Computed values

Q: What does r2SCAN+rVV10 give for hydroxylated monoclinic ZrO2(-111), with 4.5 bridging OH per nm², after adsorbing 3.0 HCl per nm² (1.33 nm² cell) (remark: a rebuilt layer, which a real surface needn't reach; from a provisional projection)?
A: The mean ICOHP in the starting surface of the oxygen–zirconium back bonds that remain intact, surface O subsequently bonded to 1 added H is -3.90 eV and the post-modification mean ICOHP of surviving back bonds to Zr at surface O bonded to 1 added H is -2.86 eV.